Calculated properties

DFT-r2SCAN run on PSnW2 (P4mm, No. 99) finished: lowest q = 0 optical phonon frequency ν_opt (minus sign if imaginary) = 111.6 1/cm
HISS run on In2NPSc4Y2 (I4/mmm, No. 139) finished: speed of sound (shear waves, polycrystal) = 3.599 km/s, elastic Debye temperature θD = 424.0 K
DFT-r2SCAN run on Sc4AlN5 (Immm) finished: volume per atom = 10.8 Å3/atom
DFT-r2SCAN run on Ba2CuF2O2 (I4/mmm, No. 139) finished: a = 3.909 Å, lattice parameter c = 14.64 Å, D_calc = 6.060 g cm⁻³, average nearest-neighbor distance = 2.386 Å